Computed values

monoclinic Co3PtNi2 [P2/m, no. 10] / optB88-vdW+SOC / density of states within about 0.2 eV of the Fermi energy 1.160 states/eV per atom / maximum atom-resolved spin moment 1.707 μB / largest orbital moment magnitude on any atom 0.076 μB